Task: estimate the PBEsol result for HfSiC2 (P63mc, #186).
Answer: lattice constant a 3.344 Å, c-axis lattice parameter 10.72 Å, density ρ 7.378 g/cc, nearest-neighbor distance averaged over all atoms 1.945 Å, distance from silicon to the closest atom in its first coordination shell 1.853 Å and d_max from Si to its first coordination shell 2.000 Å

Task: estimate the PBE result for NbVP2 (Imm2, #44) (-3% equibiaxial strain in (001)).
Answer: density of electronic states g(E) within roughly 0.2 eV on either side of the Fermi level 0.286 states/eV per atom, Fermi velocity averaged over the Fermi surface 2.671 10⁵ m/s, strain energy per atom 29.84 meV per atom and ⟨σ∥⟩ (tension positive) -10.79 GPa

Q: What does optB88-vdW give for W3MoC4 (Imm2, #44) (+1.5% axial strain in the [100] direction)?
A: The density of electronic states g(E) within roughly 0.2 eV on either side of the Fermi level is 0.163 states/eV per atom.

Task: estimate the HSE06@PBE result for LiAgGeO3 (Pmm2, #25).
Answer: computed bandgap 1.93 eV